We ran PET-OMat-S (machine-learned potential) on tetragonal Au1 Pd1 Zr4 (#123) and found that its volume is 21 A^3/atom.

We ran r²SCAN on tetragonal Ge1 Ir3 (#140) and found that its average DOS within approximately ±0.2 eV of the Fermi level is 0.556 states/eV per atom, its arithmetic mean of the Voigt and Reuss shear moduli is 120.0 GPa, its Young's modulus E in the Hill approximation is 318.4 GPa, its elastic constant C11 is 469.1 GPa, its elastic constant C12 is 211.6 GPa and its elastic constant C13 is 223.1 GPa.